{"formula": "Ba3InO", "sg": "Pm-3m", "xc": "r²SCAN+rVV10", "imaginary dielectric function ε_2 (interband only) at 0.5 eV": 24, "imaginary dielectric function ε_2 (interband only) at 0.75 eV": 10, "imaginary dielectric function ε_2 (interband only) at 1 eV": 8.6, "imaginary dielectric function ε_2 (interband only) at 1.25 eV": 8.2, "imaginary dielectric function ε_2 (interband only) at 1.5 eV": 9.3, "imaginary dielectric function ε_2 (interband only) at 2 eV": 8.9}
{"formula": "Th2BeSiC", "sg": "P21/m", "xc": "DFT-r2SCAN", "imaginary dielectric function ε_2 (interband only) at 0.5 eV": 42, "imaginary dielectric function ε_2 (interband only) at 0.75 eV": 43, "imaginary dielectric function ε_2 (interband only) at 1 eV": 32, "imaginary dielectric function ε_2 (interband only) at 1.25 eV": 23, "imaginary dielectric function ε_2 (interband only) at 1.5 eV": 19, "imaginary dielectric function ε_2 (interband only) at 2 eV": 16}
{"formula": "monoclinic Nb₅In₂", "sg": "C2/m, No. 12", "xc": "DFT-r2SCAN", "imaginary dielectric function ε_2 (interband only) at 0.5 eV": 77, "imaginary dielectric function ε_2 (interband only) at 0.75 eV": 59, "imaginary dielectric function ε_2 (interband only) at 1 eV": 46, "imaginary dielectric function ε_2 (interband only) at 1.25 eV": 37, "imaginary dielectric function ε_2 (interband only) at 1.5 eV": 31, "imaginary dielectric function ε_2 (interband only) at 2 eV": 24}
{"formula": "Y4C2Te", "sg": "R-3m", "xc": "r²SCAN+rVV10", "imaginary dielectric function ε_2 (interband only) at 0.5 eV": 15, "imaginary dielectric function ε_2 (interband only) at 0.75 eV": 7.3, "imaginary dielectric function ε_2 (interband only) at 1 eV": 4.5, "imaginary dielectric function ε_2 (interband only) at 1.25 eV": 5.1, "imaginary dielectric function ε_2 (interband only) at 1.5 eV": 5.4, "imaginary dielectric function ε_2 (interband only) at 2 eV": 8.5}
{"formula": "monoclinic SrMgZn₁₁", "sg": "C2/m, No. 12", "xc": "DFT-r2SCAN", "imaginary dielectric function ε_2 (interband only) at 0.5 eV": 108, "imaginary dielectric function ε_2 (interband only) at 0.75 eV": 78, "imaginary dielectric function ε_2 (interband only) at 1 eV": 62, "imaginary dielectric function ε_2 (interband only) at 1.25 eV": 47, "imaginary dielectric function ε_2 (interband only) at 1.5 eV": 47, "imaginary dielectric function ε_2 (interband only) at 2 eV": 29}
{"formula": "monoclinic Ca₄PdCu", "sg": "C2/c, No. 15", "xc": "DFT-r2SCAN", "imaginary dielectric function ε_2 (interband only) at 3 eV": 3.6, "imaginary dielectric function ε_2 (interband only) at 5 eV": 3.1}
{"formula": "tetragonal NbRhIrZn", "sg": "I4̄m2, No. 119", "xc": "DFT-r2SCAN", "imaginary dielectric function ε_2 (interband only) at 3 eV": 32, "imaginary dielectric function ε_2 (interband only) at 5 eV": 11}
{"formula": "Sr2Zn3Si", "sg": "Fmmm", "xc": "DFT-r2SCAN", "imaginary dielectric function ε_2 (interband only) at 0.5 eV": 61, "imaginary dielectric function ε_2 (interband only) at 0.75 eV": 50, "imaginary dielectric function ε_2 (interband only) at 1 eV": 32, "imaginary dielectric function ε_2 (interband only) at 1.25 eV": 28, "imaginary dielectric function ε_2 (interband only) at 1.5 eV": 24, "imaginary dielectric function ε_2 (interband only) at 2 eV": 10}
{"formula": "tetragonal Sr₂Au₄Ga₃Sb", "sg": "P4̄m2, No. 115", "xc": "DFT-r2SCAN", "imaginary dielectric function ε_2 (interband only) at 0.5 eV": 67, "imaginary dielectric function ε_2 (interband only) at 0.75 eV": 38, "imaginary dielectric function ε_2 (interband only) at 1 eV": 34, "imaginary dielectric function ε_2 (interband only) at 1.25 eV": 30, "imaginary dielectric function ε_2 (interband only) at 1.5 eV": 21, "imaginary dielectric function ε_2 (interband only) at 2 eV": 17}
{"formula": "orthorhombic La₂Mg₄RuCu", "sg": "Amm2, No. 38", "xc": "DFT-r2SCAN", "imaginary dielectric function ε_2 (interband only) at 3 eV": 9.8, "imaginary dielectric function ε_2 (interband only) at 5 eV": 4.6}
{"formula": "Y5CuAl4", "sg": "P4/mmm", "xc": "DFT-r2SCAN", "imaginary dielectric function ε_2 (interband only) at 0.5 eV": 31, "imaginary dielectric function ε_2 (interband only) at 0.75 eV": 26, "imaginary dielectric function ε_2 (interband only) at 1 eV": 23, "imaginary dielectric function ε_2 (interband only) at 1.25 eV": 24, "imaginary dielectric function ε_2 (interband only) at 1.5 eV": 32, "imaginary dielectric function ε_2 (interband only) at 2 eV": 28}
{"formula": "hexagonal Ti₅Si₃ (pentatitanium trisilicide)", "sg": "P6₃/mcm, No. 193", "xc": "DFT-r2SCAN", "imaginary dielectric function ε_2 (interband only) at 0.5 eV": 43, "imaginary dielectric function ε_2 (interband only) at 0.75 eV": 36, "imaginary dielectric function ε_2 (interband only) at 1 eV": 31, "imaginary dielectric function ε_2 (interband only) at 1.25 eV": 29, "imaginary dielectric function ε_2 (interband only) at 1.5 eV": 32, "imaginary dielectric function ε_2 (interband only) at 2 eV": 24}
{"formula": "cubic NbFe₄Cu", "sg": "F4̄3m, No. 216", "xc": "DFT-r2SCAN", "imaginary dielectric function ε_2 (interband only) at 0.5 eV": 50, "imaginary dielectric function ε_2 (interband only) at 0.75 eV": 65, "imaginary dielectric function ε_2 (interband only) at 1 eV": 55, "imaginary dielectric function ε_2 (interband only) at 1.25 eV": 49, "imaginary dielectric function ε_2 (interband only) at 1.5 eV": 33, "imaginary dielectric function ε_2 (interband only) at 2 eV": 30}
{"formula": "monoclinic Ca₃Pd₂Ge₄", "sg": "C2/m, No. 12", "xc": "DFT-r2SCAN", "imaginary dielectric function ε_2 (interband only) at 0.5 eV": 44, "imaginary dielectric function ε_2 (interband only) at 0.75 eV": 35, "imaginary dielectric function ε_2 (interband only) at 1 eV": 27, "imaginary dielectric function ε_2 (interband only) at 1.25 eV": 26, "imaginary dielectric function ε_2 (interband only) at 1.5 eV": 17, "imaginary dielectric function ε_2 (interband only) at 2 eV": 13}
{"formula": "cubic Na₂Pd₆P", "sg": "Fm3̄m, No. 225", "xc": "DFT-r2SCAN", "imaginary dielectric function ε_2 (interband only) at 3 eV": 12, "imaginary dielectric function ε_2 (interband only) at 5 eV": 6.1}
{"formula": "monoclinic Sr₃Ga₃Al", "sg": "C2/m, No. 12", "xc": "DFT-r2SCAN", "imaginary dielectric function ε_2 (interband only) at 3 eV": 12, "imaginary dielectric function ε_2 (interband only) at 5 eV": 4.5}
{"formula": "Sc2Pt4ZnSi3", "sg": "P-4m2", "xc": "DFT-r2SCAN", "imaginary dielectric function ε_2 (interband only) at 0.5 eV": 77, "imaginary dielectric function ε_2 (interband only) at 0.75 eV": 38, "imaginary dielectric function ε_2 (interband only) at 1 eV": 27, "imaginary dielectric function ε_2 (interband only) at 1.25 eV": 21, "imaginary dielectric function ε_2 (interband only) at 1.5 eV": 17, "imaginary dielectric function ε_2 (interband only) at 2 eV": 13}
{"formula": "rhombohedral Sc₄MgRh₂", "sg": "R3̄m, No. 166", "xc": "DFT-r2SCAN", "imaginary dielectric function ε_2 (interband only) at 3 eV": 16, "imaginary dielectric function ε_2 (interband only) at 5 eV": 8.4}
{"formula": "La4CuAg", "sg": "P4/mmm", "xc": "DFT-r2SCAN", "imaginary dielectric function ε_2 (interband only) at 3 eV": 8.7, "imaginary dielectric function ε_2 (interband only) at 5 eV": 4.8}
{"formula": "orthorhombic LaYCu₃", "sg": "Cmcm, No. 63", "xc": "DFT-r2SCAN", "imaginary dielectric function ε_2 (interband only) at 0.5 eV": 97, "imaginary dielectric function ε_2 (interband only) at 0.75 eV": 69, "imaginary dielectric function ε_2 (interband only) at 1 eV": 55, "imaginary dielectric function ε_2 (interband only) at 1.25 eV": 35, "imaginary dielectric function ε_2 (interband only) at 1.5 eV": 19, "imaginary dielectric function ε_2 (interband only) at 2 eV": 8.9}
{"formula": "monoclinic La₄GeP₂S", "sg": "P2/m, No. 10", "xc": "r²SCAN+rVV10", "imaginary dielectric function ε_2 (interband only) at 3 eV": 7.2, "imaginary dielectric function ε_2 (interband only) at 5 eV": 7.5}
{"formula": "Y6Ru2Cu", "sg": "Immm", "xc": "DFT-r2SCAN", "imaginary dielectric function ε_2 (interband only) at 0.5 eV": 71, "imaginary dielectric function ε_2 (interband only) at 0.75 eV": 46, "imaginary dielectric function ε_2 (interband only) at 1 eV": 36, "imaginary dielectric function ε_2 (interband only) at 1.25 eV": 33, "imaginary dielectric function ε_2 (interband only) at 1.5 eV": 25, "imaginary dielectric function ε_2 (interband only) at 2 eV": 21}
{"formula": "tetragonal CaScRh", "sg": "P4/nmm, No. 129", "xc": "DFT-r2SCAN", "imaginary dielectric function ε_2 (interband only) at 0.5 eV": 43, "imaginary dielectric function ε_2 (interband only) at 0.75 eV": 33, "imaginary dielectric function ε_2 (interband only) at 1 eV": 43, "imaginary dielectric function ε_2 (interband only) at 1.25 eV": 39, "imaginary dielectric function ε_2 (interband only) at 1.5 eV": 21, "imaginary dielectric function ε_2 (interband only) at 2 eV": 8.4}
{"formula": "cubic Ti₂CuZn", "sg": "Fm3̄m, No. 225", "xc": "DFT-r2SCAN", "imaginary dielectric function ε_2 (interband only) at 0.5 eV": 32, "imaginary dielectric function ε_2 (interband only) at 0.75 eV": 28, "imaginary dielectric function ε_2 (interband only) at 1 eV": 19, "imaginary dielectric function ε_2 (interband only) at 1.25 eV": 20, "imaginary dielectric function ε_2 (interband only) at 1.5 eV": 19, "imaginary dielectric function ε_2 (interband only) at 2 eV": 18}